Calculated properties

- rhombohedral Sc<sub>5</sub>N<sub>4</sub> (R-3m, No. 166): r2SCAN meta-GGA (remark: doubtful: it includes the strain energy of another functional's geometry) ΔE<sub>f</sub> -2.0 eV atom⁻¹